{"compound": "Si2H6Te", "space_group": "P-1", "system": "species: H2 SiH4, start: crystal", "method": "r²SCAN+D4", "energy to give off H2 [eV per molecule]": -0.01, "mass that the first step gives off as H2 [%]": 2.83, "mass that the first step gives off as SiH4 [%]": 22.6}
{"compound": "NaLaRuH6", "space_group": "F-43m", "method": "r²SCAN", "energy to give off H2 [eV per molecule]": 1.60, "mass that the first step gives off as H2 [%]": 1.50}
{"compound": "K₂LiCoH₆", "space_group": "#225", "system": "species: H2", "method": "r²SCAN", "energy to give off H2 [eV per molecule]": 0.55, "mass that the first step gives off as H2 [%]": 0.67}
{"compound": "NaGdIrH₆", "space_group": "#216", "method": "r²SCAN", "energy to give off H2 [eV per molecule]": 0.27, "mass that the first step gives off as H2 [%]": 0.27}
{"compound": "NaBaCrH₆", "space_group": "#216", "method": "r²SCAN", "energy to give off H2 [eV per molecule]": 0.67, "mass that the first step gives off as H2 [%]": 1.38}
{"compound": "NaGaH₂", "space_group": "#62", "method": "r²SCAN", "energy to give off H2 [eV per molecule]": 0.33, "mass that the first step gives off as H2 [%]": 1.33}
{"compound": "Ba₂MgH₆", "space_group": "#164", "method": "r²SCAN", "energy to give off H2 [eV per molecule]": 1.31, "mass that the first step gives off as H2 [%]": 0.74}